DFT results

Compound  Symmetry  Functional  evGW0 direct band gap [eV]
Si2Se  P2/c  evGW0 from r2SCAN  2.21